YScSe2 (R-3m) by r2SCAN meta-GGA → colour CIELAB (L*) 75, colour CIELAB (a*) 2, colour CIELAB (b*) 48, colour CIELAB (C*) 49
trigonal La3Pd9PtB2 (P-3m1) by r2SCAN meta-GGA → colour CIELAB (L*) 76, colour CIELAB (a*) 0.00, colour CIELAB (b*) 5, colour CIELAB (C*) 5
hexagonal TiRhP (P-62m) by r2SCAN meta-GGA → colour CIELAB (L*) 75, colour CIELAB (a*) -1, colour CIELAB (b*) 1, colour CIELAB (C*) 2
In2Ga2Ge (P4/mbm) by r2SCAN meta-GGA → colour CIELAB (L*) 93, colour CIELAB (a*) 0.00, colour CIELAB (b*) 0.00, colour CIELAB (C*) 1
tetragonal Ta4Nb4Ru (I4/mmm) by r2SCAN meta-GGA → colour CIELAB (L*) 82, colour CIELAB (a*) -3, colour CIELAB (b*) 3, colour CIELAB (C*) 4
tetragonal Hf4RuZn3 (P4/mmm) by r2SCAN meta-GGA → colour CIELAB (L*) 79, colour CIELAB (a*) 2, colour CIELAB (b*) 2, colour CIELAB (C*) 4
rhombohedral SrLaRh (R-3m) by r2SCAN+rVV10 → colour CIELAB (L*) 73, colour CIELAB (a*) -3, colour CIELAB (b*) -2, colour CIELAB (C*) 3
trigonal Pt3Rh2Se10 (P-3m1) by r2SCAN+rVV10 → colour CIELAB (L*) 75, colour CIELAB (a*) 4, colour CIELAB (b*) -2, colour CIELAB (C*) 4